Computed values

When Nb₄₀Rb₂Sb₁₁Se₄I₂ in No. 44 is calculated with r²SCAN+rVV10, the magnetization M is 0.00 μB per atom.
When InAgTeSe in No. 24 is calculated with r²SCAN+rVV10, the magnetization M is 0.00 μB per atom.
When SnCu₆O₈ in No. 225 is calculated with r²SCAN+U, the magnetization M is 0.00 μB per atom.
When FeAsO₃ in No. 62 is calculated with r²SCAN+U, the magnetization M is 0.00 μB per atom.
We ran optB86b-vdW on TlIn₄O₆HCl₄ in No. 36 and found that its magnetization M is 0.00 μB per atom.
When B₂Po₂O₇ in No. 12 is calculated with PBEsol, the magnetization M is 0.00 μB per atom.
When BiSn₂Sr in No. 63 is calculated with r²SCAN+rVV10, the magnetization M is 0.00 μB per atom.
When iridium(III) sulfate (Ir₂(SO₄)₃) in No. 14 is calculated with HSE06, the magnetization M is 0.00 μB per atom.
When PtCuBe4 in F-43m is calculated with r2SCAN, the magnetization M is 0.00 μB per atom.
We ran r2SCAN on FeCeGe₂ in No. 11 (remark: the magnetic order is undecided) and found that its magnetization M is 0.66 μB per atom.
We ran r2SCAN on CaN9 in P-1 and found that its magnetization M is 0.00 μB per atom.
When Zr₆Sc₄C₈SCl₃ in No. 164 is calculated with r2SCAN, the magnetization M is 0.00 μB per atom.